Crystal & Space group & System & Method & Remark & Result \\
\hline
TiPd2 & Immm & - & DFT-r2SCAN & - & heat of formation -0.7 eV/atom \\
ZrNbCO & P4/mmm, tetragonal & - & DFT-HSE06 & doubtful: it includes the strain energy of another functional's geometry & heat of formation -1.5 eV/atom \\
Ca$_{2}$AlSi$_{3}$ & Imm2, orthorhombic & - & DFT-PBEsol & - & bulk modulus K 63 GPa \\
La2Ag2Al & Immm & - & DFT-PBEsol & - & N(E) within ~0.2 eV of E$_{F}$ 1.035 states/eV per atom; G$_{VRH}$ 16.08 GPa; Young's modulus (Voigt–Reuss–Hill average) 44.65 GPa; ν$_{VRH}$ 0.389; isotropic aggregate V$_{P}$ 3.539 km/s; polycrystalline transverse sound velocity 1.511 km/s \\
Zr2Co2Cu & Immm & - & DFT-r2SCAN & - & lowest q = 0 optical phonon frequency ν$_{opt}$ (minus sign if imaginary) 133.0 1/cm \\
In$_{5}$GaAs$_{6}$ & P31m, trigonal & - & PET-OMat-S (machine-learned potential) & - & G$_{VRH}$ 26.90 GPa; Young's modulus (Voigt–Reuss–Hill average) 68.12 GPa; highest Γ-point phonon frequency of the simulation cell 225.9 1/cm; energy of mixing ΔE$_{mix}$ (reference states: InAs and GaAs, both in space group P63mc) 5.031 meV per atom; ν$_{VRH}$ 0.266; estimated Vickers hardness (empirical correlation) 4.061 GPa \\
ScSi2 & P21/m & on the lattice of TiSi2 & PET-OMat-S (machine-learned potential) & - & lowest q = 0 optical phonon frequency ν$_{opt}$ (minus sign if imaginary) 197.3 1/cm \\
Ti$_{3}$Ru$_{3}$GeSi$_{2}$ & P$\bar{6}$2m, hexagonal & - & optB86b-vdW & - & volume per atom 15 Å³ per atom \\
Ti$_{2}$SbP & P6$_{3}$/mmc, hexagonal & on the lattice of Zr2SbP & DFT-r2SCAN & doubtful & ρ(300 K) 69 μΩ·cm \\
CsAlC$_{2}$S$_{5}$O & P1, triclinic & - & SevenNet-0 (machine-learned potential) & - & polycrystalline transverse sound velocity 1.904 km/s; Debye temperature derived from elastic moduli 223.4 K \\
B3As2Sb & Imm2 & - & DFT-PBEsol & without LO-TO splitting & top zone-centre optical mode 684 1/cm \\
Ta$_{4}$NiCo & I422, tetragonal & - & DFT-HSE06 & - & calculated band gap 0.0 eV \\
NbAl & P$\bar{6}$m2, hexagonal & - & DFT-PBEsol & - & bulk modulus K 147 GPa \\
Ti$_{3}$NbC$_{2}$N$_{2}$ & Pmm2, orthorhombic & - & r2SCAN-L & - & N(E) within ~0.2 eV of E$_{F}$ 0.426 states/eV per atom; spin polarization near the Fermi level 10.54 %; maximum local spin moment 0.574 μ_B \\
ScCdPd$_{4}$ & F$\bar{4}$3m, cubic & - & DFT-PBEsol & - & ν$_{VRH}$ 0.325; isotropic aggregate V$_{P}$ 4.904 km/s; polycrystalline transverse sound velocity 2.495 km/s; Debye temperature derived from elastic moduli 326.1 K \\
Cu$_{2}$HgSiSe$_{4}$ & I$\bar{4}$2m, tetragonal & - & r2SCAN+SOC & - & calculated lowest direct band-gap energy E$_{dir}$ 0.195 eV \\
IrAl$_{2}$ & P$\bar{6}$2m, hexagonal & - & DFT-HSE06 & - & heat of formation -0.9 eV/atom \\
CsNdO2 & R-3m & at 4 GPa & SevenNet-0+D3(BJ) (machine-learned potential) & - & lowest q = 0 optical phonon frequency ν$_{opt}$ (minus sign if imaginary) 59.40 1/cm \\
PdPtNi$_{2}$ & P4/mmm, tetragonal & - & SevenNet-0 (machine-learned potential) & - & lowest q = 0 optical phonon frequency ν$_{opt}$ (minus sign if imaginary) 103.8 1/cm \\
ZrSe$_{2}$ & R$\bar{3}$m, rhombohedral & +1.5% biaxial strain in the (0001) plane & rev-vdW-DF2 & - & strain energy E$_{s}$ 4.256 meV per atom; average in-plane stress (σ$_{xx}$ + σ$_{yy}$)/2 (tensile > 0) 1.764 GPa \\
InAl$_{4}$SbP$_{4}$ & Cm, monoclinic & - & r2SCAN+SOC & - & heat of formation -0.5 eV/atom \\
SrLaAgAl & F$\bar{4}$3m, cubic & on the lattice of SrLaAgSn & DFT-PBEsol & - & electron-phonon coupling strength λ 0.560; electron mean free path λ (300 K) 3.411 nm \\
Y$_{2}$Sc$_{2}$InN$_{5}$ & Immm, orthorhombic & - & DFT-PBEsol & - & polycrystalline transverse sound velocity 4.577 km/s; Debye temperature derived from elastic moduli 645.5 K \\
ZrWSe$_{3}$Te & P3m1, trigonal & at 4 GPa & optB88-vdW & - & N(E) within ~0.2 eV of E$_{F}$ 0.497 states/eV per atom \\